Calculated properties

perovskite SrTiO3:Nd,Al (1 Nd_Sr + 1 Al_Ti per 8 f.u.), one quasi-random cell, stress-free, space group P1, pseudocubic axes a ≤ b ≤ c, single domain at 0 K and fixed strain by r2SCAN+rVV10 with PBEsol's Born charges and ε∞ (remark: this method missed its lab check; the cell is polar, so this may be a frozen ferroelectric's response; omits the quantum motion that keeps real SrTiO3 non-polar) → permittivity between fields of ±1 MV/cm (along a) 137, polarization induced by 1 MV/cm (along a, in the stiffer sense) 10.58 μC/cm², energy density stored at 1 MV/cm (along a, in the stiffer sense) 4.49 J/cm³, polarization induced by 1 MV/cm (along a, in the softer sense) 13.57 μC/cm², energy density stored at 1 MV/cm (along a, in the softer sense) 5.34 J/cm³
perovskite BaZrO3 with 1 La for Ba and 1 K for Ba in 8 formula units, lowest arrangement found, stress-free, space group P-4m2, pseudocubic axes a ≤ b ≤ c, single domain at 0 K and fixed strain by r2SCAN+rVV10 with PBEsol's Born charges and ε∞ (remark: not checked against measurements) → permittivity between fields of ±1 MV/cm (along b) 47.3, polarization induced by 1 MV/cm (along b) 4.10 μC/cm², energy density stored at 1 MV/cm (along b) 2.05 J/cm³
Y-substituted BaZrO3 perovskite (2 Y replacing Zr, 1 O vacancy, 8-f.u. cell), lowest arrangement found, stress-free, space group Pmm2, pseudocubic axes a ≤ b ≤ c, single domain at 0 K and fixed strain by r2SCAN+rVV10 with PBEsol's Born charges and ε∞ (remark: not checked against measurements; the cell is polar, so this may be a frozen ferroelectric's response) → permittivity between fields of ±1 MV/cm (along a) 44.0, polarization induced by 1 MV/cm (along a) 3.80 μC/cm², energy density stored at 1 MV/cm (along a) 1.90 J/cm³
perovskite CaTiO3 with 2 In for Ti and 1 O vacancy in 8 formula units, lowest arrangement found, stress-free, space group P1, pseudocubic axes a ≤ b ≤ c, single domain at 0 K and fixed strain by r2SCAN+rVV10 with PBEsol's Born charges and ε∞ (remark: this method missed its lab check; the cell is polar, so this may be a frozen ferroelectric's response; r2SCAN+rVV10 overestimates undoped CaTiO3's permittivity) → permittivity between fields of ±1 MV/cm (along a) 84.2, polarization induced by 1 MV/cm (along a, in the stiffer sense) 5.03 μC/cm², energy density stored at 1 MV/cm (along a, in the stiffer sense) 2.30 J/cm³, polarization induced by 1 MV/cm (along a, in the softer sense) 9.69 μC/cm², energy density stored at 1 MV/cm (along a, in the softer sense) 4.91 J/cm³
rock-salt MgO:Zr,Li with 1 Zr_Mg and 2 Li_Mg in 16 formula units, lowest arrangement found, stress-free, space group Cm, pseudocubic axes a ≤ b ≤ c, single domain at 0 K and fixed strain by LDA (remark: not checked against measurements; r2SCAN+rVV10 misses the rise in permittivity seen in real (Be,Mg)O films) → permittivity between fields of ±1 MV/cm (along b) 12.0, polarization induced by 1 MV/cm (along b) 0.97 μC/cm², energy density stored at 1 MV/cm (along b) 0.49 J/cm³
perovskite CaTiO3 with 4 Na for Ca and 4 Nb for Ti in 8 formula units, one quasi-random cell, stress-free, space group P1, pseudocubic axes a ≤ b ≤ c, single domain at 0 K and fixed strain by r2SCAN+rVV10 with PBEsol's Born charges and ε∞ (remark: this method missed its lab check; the perovskite cell's tilts and polarity may come from its cation order; seems to include a switch that may be irreversible; the cell is polar, so this may be a frozen ferroelectric's response; r2SCAN+rVV10 overestimates undoped CaTiO3's permittivity) → permittivity between fields of ±1 MV/cm (along a) 180, polarization induced by 1 MV/cm (along a, in the stiffer sense) 10.84 μC/cm², energy density stored at 1 MV/cm (along a, in the stiffer sense) 4.84 J/cm³
Ruddlesden-Popper phase Sr4Ti3O10 with 2 La-for-Sr and 2 Sc-for-Ti substitutions per 2 formula units, lowest arrangement found, stress-free, space group P1, the ideal Ruddlesden-Popper cell's axes a ≤ b, single domain at 0 K and fixed strain by r2SCAN+rVV10 with PBEsol's Born charges and ε∞ (remark: this method missed its lab check; the Ruddlesden-Popper cell can't hold tilts that may lower it; the cell is polar, so this may be a frozen ferroelectric's response) → permittivity between fields of ±1 MV/cm (along a) 78.4, polarization induced by 1 MV/cm (along a, in the stiffer sense) 5.75 μC/cm², energy density stored at 1 MV/cm (along a, in the stiffer sense) 2.58 J/cm³, polarization induced by 1 MV/cm (along a, in the softer sense) 7.95 μC/cm², energy density stored at 1 MV/cm (along a, in the softer sense) 3.48 J/cm³
BaTiO3 perovskite with 1 Ba→K and 1 Ti→Ta substitutions per 8 formula units, one quasi-random cell, stress-free, space group Cm, pseudocubic axes a ≤ b ≤ c, single domain at 0 K and fixed strain by PBEsol (remark: the same calculation in r2SCAN+rVV10 missed its lab check; the cell is polar, so this may be a frozen ferroelectric's response) → permittivity between fields of ±1 MV/cm (along b) 62.0, polarization induced by 1 MV/cm (along b, in the stiffer sense) 4.30 μC/cm², energy density stored at 1 MV/cm (along b, in the stiffer sense) 2.05 J/cm³, polarization induced by 1 MV/cm (along b, in the softer sense) 6.50 μC/cm², energy density stored at 1 MV/cm (along b, in the softer sense) 3.63 J/cm³
TiO2 (anatase, 16 f.u.) with V on 1 of the Ti sites and N on 1 of the O sites, lowest arrangement found, stress-free, space group Pm, the ideal anatase cell's axes a ≤ b, single domain at 0 K and fixed strain by PBEsol (remark: the same calculation in r2SCAN+rVV10 missed its lab check) → permittivity between fields of ±1 MV/cm (along b) 60.4, polarization induced by 1 MV/cm (along b, in the stiffer sense) 5.24 μC/cm², energy density stored at 1 MV/cm (along b, in the stiffer sense) 2.59 J/cm³, polarization induced by 1 MV/cm (along b, in the softer sense) 5.28 μC/cm², energy density stored at 1 MV/cm (along b, in the softer sense) 2.62 J/cm³
perovskite-type KTaO3 in which niobium replaces 4 of the tantalum atoms in 8 formula units, one quasi-random cell, stress-free, space group Cc, pseudocubic axes a ≤ b ≤ c, single domain at 0 K and fixed strain by r2SCAN+rVV10 with PBEsol's Born charges and ε∞ (remark: this method missed its lab check; seems to include a switch that may be irreversible; the cell is polar, so this may be a frozen ferroelectric's response; the soft mode is very sensitive to the pseudopotentials) → permittivity between fields of ±1 MV/cm (along a) 229, polarization induced by 1 MV/cm (along a, in the stiffer sense) 6.28 μC/cm², energy density stored at 1 MV/cm (along a, in the stiffer sense) 2.78 J/cm³, polarization induced by 1 MV/cm (along a, in the softer sense) 34.07 μC/cm², energy density stored at 1 MV/cm (along a, in the softer sense) 3.03 J/cm³